DFT results

According to r2SCAN, GeRu2O5 in #2 has a density of 6.58 g/cm³, an energy above competing phases of 188 meV/atom, a cohesive energy of 5.00 eV/atom and a states at Fermi level of 0.23 per eV per atom.
At the r2SCAN level, Mn2Sc3Si3 in #63 shows a bulk modulus of 99 GPa.